Calculated properties

When W6NiZn [Pm-3] is calculated with PET-OMat-S (machine-learned potential), the ΔE_f is 0.21 eV/atom.
When KBa4P3O [I4/mcm] is calculated with revPBE+D3(BJ) (remark: doubtful: it includes the strain energy of another functional's geometry), the ΔE_f is -1.33 eV/atom.
We ran vdW-DF-C09 on Ge5SnN8 [Pm] and found that its ΔE_f is -0.17 eV/atom.
We ran DFT-r2SCAN on HgS [P3_121] (remark: doubtful: it includes the strain energy of another functional's geometry) and found that its ΔE_f is -0.04 eV/atom. Measurements on it find a formation enthalpy of -13.9 kcal/mol (cinnabar, red form).
When Sm2Mn3Si6 [Amm2] is calculated with DFT-PBE, the ΔE_f is -0.38 eV/atom.
We ran PBE+U on Mg2CoV2O8 [Cmce] and found that its ΔE_f is -2.49 eV/atom.
When IrCo3Si4 [Pm] is calculated with DFT (LDA) (remark: doubtful: it includes the strain energy of another functional's geometry), the ΔE_f is -0.66 eV/atom.
We ran PBE+D3(BJ) on LiInF4 [R-3m] and found that its ΔE_f is -2.82 eV/atom.
When TaHfCN [R3m] is calculated with DFT-PBE (remark: doubtful: it includes the strain energy of another functional's geometry), the ΔE_f is -1.12 eV/atom.
When CsKH6HfO6 [R3] is calculated with SevenNet-0 (machine-learned potential), the ΔE_f is -1.74 eV/atom.
We ran MACE-MPA-0 (machine-learned potential) on LiPt7 [Fm-3m] and found that its ΔE_f is -0.25 eV/atom.
When ZnZrI6 [R3] is calculated with PET-OMat-S+D3(BJ) (machine-learned potential), the ΔE_f is -1.07 eV/atom.
We ran revTPSS on Ge3SiO8 [Immm] (remark: doubtful: it includes the strain energy of another functional's geometry) and found that its ΔE_f is -1.93 eV/atom.
We ran DFT (LDA) on HfSiGeO6 [P2] and found that its ΔE_f is -2.84 eV/atom.
When Ag6Cl5I [Cmmm] is calculated with PBE+D3(BJ) (remark: doubtful: it includes the strain energy of another functional's geometry), the ΔE_f is -0.45 eV/atom.
We ran DFT-PBEsol on TaO2Cl [P4/mmm] and found that its ΔE_f is -2.25 eV/atom.
When K4AgAuSbAs [Cm] is calculated with SevenNet-0 (machine-learned potential), the ΔE_f is -0.48 eV/atom.
When Co4AgPdSn2 [R3m] is calculated with PET-OMat-S (machine-learned potential), the ΔE_f is 0.18 eV/atom.
When NiW2 [Fm-3m] is calculated with DFT-r2SCAN, the ΔE_f is 0.87 eV/atom.
When Fe7Pd [Cmmm] is calculated with PET-OMat-S (machine-learned potential), the ΔE_f is 0.04 eV/atom.
When KTiZr2O6 [P4/mmm] is calculated with DFT (LDA) (remark: doubtful: it includes the strain energy of another functional's geometry), the ΔE_f is -2.86 eV/atom.
When LaGaAl2Sb4 [Cm] is calculated with DFT-r2SCAN, the ΔE_f is -0.36 eV/atom.
We ran MACE-MPA-0 (machine-learned potential) on Mo2CoAl [F-43m] and found that its ΔE_f is -0.05 eV/atom.
We ran DFT-PBEsol on Sn2GeSi5 [Cmm2] and found that its ΔE_f is 0.10 eV/atom.